First-principles data

| formula | space group | theory | result |
|---|---|---|---|
| TiFeCoGa | F-43m | r2SCAN + SOC | valence-band Δ_SO 0.025 eV; SOC-induced valence-band spin splitting 0.00 meV; spin splitting Δ_CB 0.00 meV |
| YZnAsS | R-3m | r2SCAN + SOC | valence-band Δ_SO 0.25 eV; SOC-induced valence-band spin splitting 0.00 meV; spin-splitting parameter α of the valence band 0.00 eV Å; spin splitting Δ_CB 0.00 meV; CB spin-splitting coefficient α 0.00 eV Å |